DFT results

r2SCAN+rVV10 run on α-cristobalite SiO2(101) surface with 4.9 single silanol groups per nm², band of the Si-O stretch of O bonded to Hf and Si (mixed with the Hf-O stretch of O bonded to Hf and Si; motion of the slab's own bonds; one mode per cell) at the reacting site after the step O-Hf(C5H5)(OH)2* + H2O → O-Hf(OH)3* + CpH (earlier: HfCp(NMe2)3 binds at O-H and loses NMe2 as HNMe2, then H2O replaces the grafted group's NMe2 with OH, releasing HNMe2 (twice)), 1.6 nm² surface cell (remark: not checked against measurements; the product may have lower forms) finished: surface-normal component of the infrared intensity per cell = 190 km/mol